MoVTe4 (P-6m2), neutral vanadium-on-tellurium antisite defect (next to 3 Mo), pure-element reservoirs, 24-atom supercell by DFT (LDA) (remark: doubtful: it includes the strain energy of another functional's geometry) -> defect formation enthalpy ΔH_f 3.42 eV
CdHgSeTe (Pmm2), Br substituting for Te, 12.5% Br by DFT-r2SCAN -> a-axis lattice constant 4.528 Å, lattice parameter b 4.501 Å, cell length c 6.402 Å, mean dopant-site bond length (CN = 4) 3.043 Å, relative change in mean atomic volume 1.051 %
Ga3TeSe2 (Cm) by PBE0@PBE -> computed electronic band gap 1.81 eV
Al3PN2 (Cmc2_1) by PBE+D3(BJ) (remark: doubtful: it includes the strain energy of another functional's geometry) -> formation energy -1.07 eV atom⁻¹